{"compound": "Bi2Na2O3Se", "space_group": "Imm2", "method": "MACE-MPA-0 (machine-learned potential)", "formation energy [eV/atom]": -1.23}
{"compound": "ordered Cd0.8Hg0.2Se", "space_group": "P3m1", "system": "P3m1-ordered, unlike-pair fraction 20%", "method": "DFT (LDA)", "formation energy [eV/atom]": -0.46}